{"formula": "LuSi", "sg": "Cmcm", "case": "on the lattice of HfSi", "xc": "PBEsol", "average DOS within approximately ±0.2 eV of the Fermi level [states/eV per atom]": 0.591}
{"formula": "YRuGa", "sg": "P-62m", "case": "on the lattice of ScRuGa", "xc": "PBEsol", "average DOS within approximately ±0.2 eV of the Fermi level [states/eV per atom]": 0.624}